DFT results

CaBe2P2 (P-3m1), temperature: 300
functional: Boltzmann equation in PET-MAD, on a structure that the potential relaxed and DFT didn't
fractional contribution of the wave-like channel to κph at T = 300 K from the BTE using a machine-learning potential (MLP): 0.48 %
relative weight of the four-phonon channel in the scattering of phonons that carry heat, from MLIP-based Boltzmann transport at 300 K: 5.5 %
cutoff MFP giving half of the total lattice thermal conductivity at 300 K by the BTE with a machine-learned force field: 34.6 nm
lattice contribution to the a-axis thermal conductivity at 300 K (MLFF + BTE): 25.39 W/mK
MLIP-BTE κl ∥ b at 300 K: 25.39 W/mK
phonon thermal conductivity along the c axis at 300 K from the BTE with an ML potential: 17.52 W/mK

dysprosium stannate (#227), temperature: 300
functional: Boltzmann equation in PET-OMat, on a structure that the potential relaxed and DFT didn't
fractional contribution of the wave-like channel to κph at T = 300 K from the BTE using a machine-learning potential (MLP): 21.87 %
relative weight of the four-phonon channel in the scattering of phonons that carry heat, from MLIP-based Boltzmann transport at 300 K: 13.0 %
cutoff MFP giving half of the total lattice thermal conductivity at 300 K by the BTE with a machine-learned force field: 16.1 nm
lattice contribution to the a-axis thermal conductivity at 300 K (MLFF + BTE): 2.49 W/mK
MLIP-BTE κl ∥ b at 300 K: 2.49 W/mK
phonon thermal conductivity along the c axis at 300 K from the BTE with an ML potential: 2.49 W/mK

TiAl2Sr2GeB2O12 (#147), temperature: 300
functional: Boltzmann equation in PET-MAD, on a structure that the potential relaxed and DFT didn't
fractional contribution of the wave-like channel to κph at T = 300 K from the BTE using a machine-learning potential (MLP): 13.02 %
relative weight of the four-phonon channel in the scattering of phonons that carry heat, from MLIP-based Boltzmann transport at 300 K: 8.9 %
cutoff MFP giving half of the total lattice thermal conductivity at 300 K by the BTE with a machine-learned force field: 9.5 nm
lattice contribution to the a-axis thermal conductivity at 300 K (MLFF + BTE): 5.30 W/mK
MLIP-BTE κl ∥ b at 300 K: 5.30 W/mK
phonon thermal conductivity along the c axis at 300 K from the BTE with an ML potential: 1.51 W/mK

Cs8AuIn5Ga6 (R-3c), temperature: 300
functional: Boltzmann equation in PET-MAD, on a structure that the potential relaxed and DFT didn't
fractional contribution of the wave-like channel to κph at T = 300 K from the BTE using a machine-learning potential (MLP): 25.71 %
relative weight of the four-phonon channel in the scattering of phonons that carry heat, from MLIP-based Boltzmann transport at 300 K: 6.3 %
cutoff MFP giving half of the total lattice thermal conductivity at 300 K by the BTE with a machine-learned force field: 17.2 nm
lattice contribution to the a-axis thermal conductivity at 300 K (MLFF + BTE): 0.31 W/mK
MLIP-BTE κl ∥ b at 300 K: 0.31 W/mK
phonon thermal conductivity along the c axis at 300 K from the BTE with an ML potential: 0.31 W/mK